First-principles data

Q: What does DD-PBE0 give for H_O (one H on an O site) in amorphous In-Hf-Zn oxide with In:Hf:Zn = 3:1:2 (remark: a learned potential made the glass; not checked against measurements; some of its traps are shallow in r2SCAN, and may ionise in a larger cell; at some sites another trap is over 1 eV lower)?
A: The spread (1σ) of the +1/-1 defect transition level over sites is 0.36 eV and the standard deviation of the (+1/-1) charge transition level over sites, after any downhill hop in each charge state is 0.31 eV.

Q: What does HSE06 give for an O vacancy in amorphous In-Ta oxide (In:Ta = 5:1) (remark: a learned potential made the glass; not checked against measurements; the RPA puts such levels lower in energy; single trapped electrons weren't searched, and may be lower in hybrids; at some sites another trap is over 1 eV lower)?
A: The site-to-site standard deviation of the ε(+2/0) charge-transition level, both charge states at the same site is 0.36 eV.

Q: What does HSE06 (relaxed in HSE06) give for V_O in a-In-W-Zn-O (In:W:Zn = 3:1:2) (remark: a learned potential made the glass; not checked against measurements; the RPA puts such levels lower in energy; single trapped electrons weren't searched, and may be lower in hybrids; some of its traps are shallow in r2SCAN, and may ionise in a larger cell; at some sites another trap is over 1 eV lower)?
A: The spread (1σ) of the +2/0 defect transition level over sites is 0.37 eV and the standard deviation of the (+2/0) charge transition level over sites, after any downhill hop in each charge state is 0.27 eV.

Q: What does HSE06 give for substitutional Cl at the O site in a-InGaZnO with In:Ga:Zn = 1:4:1 (remark: a learned potential made the glass; not checked against measurements; some of its traps are shallow in r2SCAN, and may ionise in a larger cell)?
A: The spread (1σ) of the +1/-1 defect transition level over sites is 0.29 eV.

Task: estimate the DD-PBE0 result for an O vacancy holding two H in amorphous In-Ga oxide (In:Ga = 1:5) (remark: a learned potential made the glass; not checked against measurements).
Answer: spread (1σ) of the +2/0 defect transition level over sites 0.20 eV

Q: What does HISS give for an O vacancy in amorphous In-Ga-Sn-Zn oxide (In:Ga:Sn:Zn = 2:1:1:2) (remark: a learned potential made the glass; not checked against measurements; some of its traps are shallow in r2SCAN, and may ionise in a larger cell)?
A: The spread (1σ) of the +2/0 defect transition level over sites is 0.40 eV, the standard deviation of the (+2/0) charge transition level over sites, after any downhill hop in each charge state is 0.36 eV and the site-to-site standard deviation of the ε(+2/0) charge-transition level, both charge states at the same site is 0.47 eV.

Task: estimate the r2SCAN result for an O vacancy in amorphous In-Si oxide (In:Si = 14:1) (remark: a learned potential made the glass; not checked against measurements; the RPA puts such levels lower in energy; leaves out sites that trap nothing; some of its traps are shallow in r2SCAN, and may ionise in a larger cell).
Answer: spread (1σ) of the +2/0 defect transition level over sites 0.46 eV, standard deviation of the (+2/0) charge transition level over sites, after any downhill hop in each charge state 0.31 eV and site-to-site standard deviation of the ε(+2/0) charge-transition level, both charge states at the same site 0.32 eV

Task: estimate the HSE06 result for an O vacancy in amorphous SnO2 (remark: a learned potential made the glass; not checked against measurements; the RPA puts such levels lower in energy; some of its traps are shallow in r2SCAN, and may ionise in a larger cell; at some sites another trap is over 1 eV lower).
Answer: spread (1σ) of the +2/0 defect transition level over sites 0.59 eV, standard deviation of the (+2/0) charge transition level over sites, after any downhill hop in each charge state 0.54 eV and site-to-site standard deviation of the ε(+2/0) charge-transition level, both charge states at the same site 0.53 eV

Task: estimate the r2SCAN result for one N atom replacing one O atom in amorphous Ga-Zn oxide (Ga:Zn atomic ratio 1:2) (remark: a learned potential made the glass; not checked against measurements, and a related check on crystals missed; a single hole may be bound too weakly).
Answer: spread (1σ) of the +1/0 defect transition level over sites 0.41 eV, spread (1σ) of the 0/-1 defect transition level over sites 0.27 eV, site-to-site standard deviation of the charge transition level ε(+1/0) relative to the VBM 0.42 eV and site-to-site standard deviation of the charge transition level ε(0/-1) relative to the VBM 0.31 eV

Q: What does DD-PBE0 give for amorphous indium yttrium oxide (In:Y = 5:1 in atomic ratio) with interstitial hydrogen (remark: a learned potential made the glass; not checked against measurements; some of its traps are shallow in r2SCAN, and may ionise in a larger cell)?
A: The spread (1σ) of the +1/-1 defect transition level over sites is 0.20 eV and the standard deviation of the (+1/-1) charge transition level over sites, after any downhill hop in each charge state is 0.20 eV.

Q: What does DD-PBE0 give for substitutional Cl at the O site in a-InGaZnO with In:Ga:Zn = 3:2:1 (remark: a learned potential made the glass; not checked against measurements; some of its traps are shallow in r2SCAN, and may ionise in a larger cell)?
A: The spread (1σ) of the +1/-1 defect transition level over sites is 0.27 eV.

Task: estimate the HSE06 (relaxed in HSE06) result for interstitial oxygen in low-density amorphous InGaZnO4 (4.75 g/cm³) (remark: a learned potential made the glass; not checked against measurements, and a related check on crystals missed).
Answer: spread (1σ) of the -1/-2 defect transition level over sites 0.20 eV and site-to-site standard deviation of the charge transition level ε(-1/-2) relative to the VBM 0.22 eV